Crystal, Space group, System, Theory, Remark, Result
Si, I-43m, "P on a lattice site (P_{Si}) (site 2 of 4), dopant: P, 2.17%", HSE, doubtful, net μ_spin per cell 1 μ_B
GeSi3, P2_1/m, "neutral H interstitial defect (H_{i}), supercell of 32 atoms", GGA-PBE, doubtful, net μ_spin per cell 0.452 μ_B; highest spin moment of any atom 0.027 μ_B
greenockite (CdS), -, "neutral native Cd interstitial (Cd_{i}), supercell of 36 atoms", mBJ, doubtful, net μ_spin per cell 0.000 μ_B
Mg2ZnO3, P-1, "neutral Mg vacancy (site 1 of 2), 24-atom cell", GGA-PBE, "doubtful: the moment doesn't fit the electron count, so bands are partly filled on this k-mesh", net μ_spin per cell 1.756 μ_B; highest spin moment of any atom 0.174 μ_B
HfTiO4, Pmn2_1, "neutral Ti monovacancy (V_{Ti}), supercell of 24 atoms", GGA-PBE, -, net μ_spin per cell 2 μ_B; highest spin moment of any atom 0.703 μ_B
ferroelectric LiTaO3, R3c, "N substituting for O, 16.7% N", r²SCAN, -, net μ_spin per cell 1 μ_B; highest spin moment of any atom 0.563 μ_B
vacancy-ordered double perovskite Cs2SnCl6, -, "neutral Cl monovacancy (V_{Cl}), supercell of 36 atoms", GGA-PBE, -, net μ_spin per cell 1 μ_B; highest spin moment of any atom 0.183 μ_B
beta-Si3N4, P6_3/m, "N-site C (C_{N}) (site 1 of 2), 1 out of 16", GGA-PBE, doubtful, net μ_spin per cell 1 μ_B
Ga3AlO6, R3, "neutral Ga monovacancy (V_{Ga}) (site 3 of 3), supercell of 40 atoms", r²SCAN, -, net μ_spin per cell 3 μ_B; highest spin moment of any atom 0.586 μ_B
BaSrTi2O6, R3m, "neutral Ti monovacancy (V_{Ti}) (site 2 of 2), supercell of 30 atoms", GGA-PBE, doubtful, net μ_spin per cell 4 μ_B
Mo4S5Se3, P3m1, "S-site Bi (Bi_{S}) (site 5 of 5), 1 out of 15", GGA-PBE, doubtful, net μ_spin per cell 0.429 μ_B; highest spin moment of any atom 0.141 μ_B
thortveitite-type Y2Si2O7, -, "Si-site Ga (Ga_{Si}), dopant: Ga, 12.5%", DFT-LDA, -, net μ_spin per cell 0.971 μ_B; highest spin moment of any atom 0.500 μ_B
InAlP2, P-4m2, "neutral In vacancy, 32-atom cell", GGA-PBE, "doubtful: the moment doesn't fit the electron count, so bands are partly filled on this k-mesh", net μ_spin per cell 0.765 μ_B; highest spin moment of any atom 0.067 μ_B
corderoite (Hg3S2Cl2), I213, "As substituting for S, 1 in 8", GGA-PBEsol, -, net μ_spin per cell 1 μ_B; highest spin moment of any atom 0.264 μ_B
WMoN2, P3m1, "Mn substituting for Mo, 11.1% Mn", HSE, -, net μ_spin per cell 2.059 μ_B; highest spin moment of any atom 2.936 μ_B
Y3InN4, Cmmm, "neutral In monovacancy (V_{In}), supercell of 32 atoms", GGA-PBEsol, "doubtful: the moment doesn't fit the electron count, so bands are partly filled on this k-mesh", net μ_spin per cell 1.905 μ_B; highest spin moment of any atom 0.228 μ_B
ScAlN2, R-3m, "neutral Sc monovacancy (V_{Sc}), supercell of 28 atoms", GGA-PBE, "doubtful: the moment doesn't fit the electron count, so bands are partly filled on this k-mesh", net μ_spin per cell 0.519 μ_B; highest spin moment of any atom 0.050 μ_B
Mg2Hf3O8, P6_3mc, "Mg-site Cu (Cu_{Mg}) (4-fold site), 1 out of 4", GGA-PBEsol, doubtful, net μ_spin per cell 1 μ_B; highest spin moment of any atom 0.590 μ_B
InGa3TeSe3, P3m1, "Se-site P (P_{Se}) (site 2 of 3), 1 out of 12", PBE0, doubtful, net μ_spin per cell 0.500 μ_B; highest spin moment of any atom 0.105 μ_B
InGaCuO4, R3m, "neutral O monovacancy (V_{O}) (next to 1 Ga), supercell of 28 atoms", GGA-PBE, -, net μ_spin per cell 1.405 μ_B; highest spin moment of any atom 0.416 μ_B
zinc-blende CdSe, -, "Cd-site Mn (Mn_{Cd}), dopant: Mn, 12.5%", GGA-PBEsol, -, net μ_spin per cell 5 μ_B; highest spin moment of any atom 4.222 μ_B
HfSiC2, R3m, "Si-site Sb (Sb_{Si}), biaxially strained by +2.25% in the ordered crystal's own (0001) plane, 1 out of 7", r²SCAN, doubtful, net μ_spin per cell 1 μ_B
BN, P-6m2, "neutral B monovacancy (V_{B}) (site 1 of 2), supercell of 48 atoms", SCAN, -, net μ_spin per cell 3 μ_B; highest spin moment of any atom 0.611 μ_B
alpha-cristobalite GeO2, -, "O-site F (F_{O}), 1 out of 16", GGA-PBEsol, -, net μ_spin per cell 1 μ_B; highest spin moment of any atom 0.131 μ_B